Calculated properties

Within DFT-r2SCAN, Mg4RhCu (space group P4/mmm) is found to have an absorption cross section per unit volume of a small sphere in water from 400 to 700 nm of 18 μm²/μm³ and an absorption cross section per unit volume of a small sphere in water from 700 to 1350 nm of 4.7 μm²/μm³. SrAgZn2Al (space group Imm2) was studied in DFT-r2SCAN, where its absorption cross section per unit volume of a small sphere in water from 400 to 700 nm equals 23 μm²/μm³ and its absorption cross section per unit volume of a small sphere in water from 700 to 1350 nm equals 3.8 μm²/μm³. Within DFT-r2SCAN, Y2ScPdO (space group P4/mmm) is found to have an absorption cross section per unit volume of a small sphere in water from 400 to 700 nm of 22 μm²/μm³ and an absorption cross section per unit volume of a small sphere in water from 700 to 1350 nm of 8.9 μm²/μm³. Within DFT-r2SCAN, Ca3Zn4P2 (space group P-62m) is found to have an absorption cross section per unit volume of a small sphere in water from 400 to 700 nm of 12 μm²/μm³ and an absorption cross section per unit volume of a small sphere in water from 700 to 1350 nm of 2.5 μm²/μm³. Within DFT-r2SCAN, CaYNi4P4 (space group P4/mmm) is found to have an absorption cross section per unit volume of a small sphere in water from 400 to 700 nm of 18 μm²/μm³ and an absorption cross section per unit volume of a small sphere in water from 700 to 1350 nm of 7.8 μm²/μm³. La3ZrAs4 (space group Cmmm) was studied in r2SCAN+rVV10, where its absorption cross section per unit volume of a small sphere in water from 400 to 700 nm equals 12 μm²/μm³ and its absorption cross section per unit volume of a small sphere in water from 700 to 1350 nm equals 4.3 μm²/μm³. Within DFT-r2SCAN, Ta3Nb4Rh (space group P4/mmm) is found to have an absorption cross section per unit volume of a small sphere in water from 400 to 700 nm of 15 μm²/μm³ and an absorption cross section per unit volume of a small sphere in water from 700 to 1350 nm of 3.1 μm²/μm³. LaRhSn (space group P-62m) was studied in DFT-r2SCAN, where its absorption cross section per unit volume of a small sphere in water from 400 to 700 nm equals 13 μm²/μm³ and its absorption cross section per unit volume of a small sphere in water from 700 to 1350 nm equals 5.3 μm²/μm³. La3SnO (space group C2/m) was studied in r2SCAN+rVV10, where its absorption cross section per unit volume of a small sphere in water from 400 to 700 nm equals 20 μm²/μm³ and its absorption cross section per unit volume of a small sphere in water from 700 to 1350 nm equals 6.7 μm²/μm³. Within DFT-r2SCAN, LuOsB4 (space group Pbam) is found to have an absorption cross section per unit volume of a small sphere in water from 400 to 700 nm of 11 μm²/μm³ and an absorption cross section per unit volume of a small sphere in water from 700 to 1350 nm of 6.8 μm²/μm³. Within DFT-r2SCAN, V5Mn4Ir (space group P4/mmm) is found to have an absorption cross section per unit volume of a small sphere in water from 400 to 700 nm of 11 μm²/μm³ and an absorption cross section per unit volume of a small sphere in water from 700 to 1350 nm of 5.1 μm²/μm³. C24H24F6PS16 (space group P-1) was studied in r2SCAN+rVV10, where its absorption cross section per unit volume of a small sphere in water from 400 to 700 nm equals 2.7 μm²/μm³ and its absorption cross section per unit volume of a small sphere in water from 700 to 1350 nm equals 2.1 μm²/μm³. LaIn2Sn2 (space group Cmcm) was studied in DFT-r2SCAN, where its absorption cross section per unit volume of a small sphere in water from 400 to 700 nm equals 11 μm²/μm³ and its absorption cross section per unit volume of a small sphere in water from 700 to 1350 nm equals 2.7 μm²/μm³. Ba9Sn3N2 (space group P-3m1) was studied in DFT-r2SCAN, where its absorption cross section per unit volume of a small sphere in water from 400 to 700 nm equals 17 μm²/μm³ and its absorption cross section per unit volume of a small sphere in water from 700 to 1350 nm equals 4.5 μm²/μm³. Within DFT-r2SCAN, Ag4Au2In3 (space group P-1) is found to have an absorption cross section per unit volume of a small sphere in water from 400 to 700 nm of 13 μm²/μm³ and an absorption cross section per unit volume of a small sphere in water from 700 to 1350 nm of 2.6 μm²/μm³. Within r2SCAN+rVV10, Cu2Sb2Se5 (space group C2/m) is found to have an absorption cross section per unit volume of a small sphere in water from 400 to 700 nm of 11 μm²/μm³ and an absorption cross section per unit volume of a small sphere in water from 700 to 1350 nm of 6.9 μm²/μm³.